Calculated properties

## Rb₃FeF₆ [#225]
r2SCAN meta-GGA results
magnetization M: 0.5 Bohr magnetons per atom

## Mn₃O₄ [#227], at 8 gigapascals
r2SCAN+rVV10 results
magnetization M: 0.0 Bohr magnetons per atom
measured: Mn3O4 (I41/amd) at ambient pressure: saturation moment per atom 0.267 μB (in a field of 10 kOe)

## GeMn₄O₇ [#173]
PBE+U results
magnetization M: 0.0 Bohr magnetons per atom

## MnHgPI [P3m1]
r2SCAN meta-GGA results
magnetization M: 0.8 Bohr magnetons per atom

## ScAgMnO4 [Pmc21]
r2SCAN meta-GGA results
magnetization M: 0.4 Bohr magnetons per atom

## CrCuSeTe [#156], +0.8% uniaxial strain parallel to [0001]
GGA-PBEsol results
magnetization M: 0.8 Bohr magnetons per atom

## Pb₂FeNbO₆ [#123], +1.5% equibiaxial strain in (100)
r2SCAN meta-GGA results
magnetization M: 0.5 Bohr magnetons per atom

## Nd₂NiO₄ [#139]
LAK results
magnetization M: 0.9 Bohr magnetons per atom

## B-type Gd₂O₃
GGA-PBEsol results
magnetization M: 2.8 Bohr magnetons per atom

## SnMnO3 [R-3], on the lattice of CoMnO3
DFT-LDA results
magnetization M: 0.4 Bohr magnetons per atom

## Ni₉Al₂Ge [#123], +1.5% equibiaxial strain in (100)
GGA-PBEsol results
magnetization M: 0.1 Bohr magnetons per atom

## HfCo₂ [#227]
GGA-PBE results
remark: doubtful
magnetization M: 0.0 Bohr magnetons per atom

## Fe2PtPd [P4/mmm]
optB86b-vdW results
magnetization M: 1.6 Bohr magnetons per atom

## LiGaVO₄ [#15]
PBE+U results
magnetization M: 0.0 Bohr magnetons per atom

## CoCu [#187]
GGA-PBEsol results
magnetization M: 0.8 Bohr magnetons per atom

## ReMn5Pt2 [P4/mmm], +1.5% biaxial strain in the (001) plane
DFT-LDA results
magnetization M: 0.4 Bohr magnetons per atom

## MgCuO₂ [#187]
HSEsol results
magnetization M: 0.2 Bohr magnetons per atom

## MnFePd₃Pt₃ [#10]
DFT-LDA results
magnetization M: 1.1 Bohr magnetons per atom

## Fe₄Se₃Te [#25]
AM05 results
magnetization M: 0.9 Bohr magnetons per atom

## Co10NiCu [P3m1]
r2SCAN meta-GGA results
magnetization M: 1.5 Bohr magnetons per atom

## Co₂RhNiP₂ [#189], at 10 gigapascals
r2SCAN meta-GGA results
magnetization M: 0.2 Bohr magnetons per atom

## La₂RuAlO₆ [#123], at 3 gigapascals
r2SCAN meta-GGA results
magnetization M: 0.1 Bohr magnetons per atom

## Co₅Pd [#38]
SCAN results
magnetization M: 1.6 Bohr magnetons per atom

## TiV3O8 [Cm]
WC results
magnetization M: 0.2 Bohr magnetons per atom

## CsTiICl₂ [#123], -0.75% uniaxial strain parallel to [100]
revPBE results
magnetization M: 0.4 Bohr magnetons per atom

## RbFeCl₃ [#194], -2% equibiaxial strain in (0001)
DFT-LDA results
magnetization M: 0.8 Bohr magnetons per atom

## MnFe₂Pd₄Ni₅ [#25], +2% biaxial (001) strain at constant perpendicular cell length
GGA-PBEsol results
magnetization M: 1.2 Bohr magnetons per atom

## Mg2GdPt9 [P4/mbm]
PBE+U results
magnetization M: 0.6 Bohr magnetons per atom

## Fe₂CoNi [#123]
DFT-LDA results
magnetization M: 2.0 Bohr magnetons per atom

## Hf₂CoCu [#123], using the Ti₂CoCu cell parameters
GGA-PBEsol results
magnetization M: 0.0 Bohr magnetons per atom

## WVO4 [Cmmm], -1.2% uniaxial strain along [100]
WC results
magnetization M: 0.3 Bohr magnetons per atom

## PaBr₄ [#141]
GGA-PBEsol results
magnetization M: 0.2 Bohr magnetons per atom